Calculated properties

formula	space group	system	functional	result
Ga2Co21B6	Fm-3m, no. 225	carbon on the boron site (C_B), 1/6 substitution	PBEsol+DMFT	largest paramagnetic-state d-shell local moment at long times 0.667 Bohr magnetons; maximum equal-time d-shell moment 1.620 Bohr magnetons
CeAgSi2	Cmcm	(001) surface, 6.2 Å film	DFT-HSE06	density of states within about 0.2 eV of the Fermi energy 0.411 states/eV per atom; DOS spin polarization near EF 23.22 %; maximum local spin moment 1.018 Bohr magnetons